DFT results

DFT (PBEsol) run on Pb3S4Sn (Pmma) finished: enthalpy of formation = -0.5 eV/atom
DFT (LDA) run on Ag3C6CdKN6 (P312) (remark: doubtful: it includes the strain energy of another functional's geometry) finished: enthalpy of formation = 0.3 eV/atom
DFT (PBEsol) run on Ba2N5Zr2 (P4/mmm) finished: enthalpy of formation = -0.9 eV/atom
DFT (r2SCAN) run on CGd2N2O2 (P-3m1) finished: enthalpy of formation = -2.4 eV/atom